First-principles data

MACE-MPA-0 (machine-learned potential) predicts that NbSbO5 [Cc, monoclinic] (-0.8% biaxial strain in the (001) plane) has a mean atomic volume of 12.3 Å³/atom.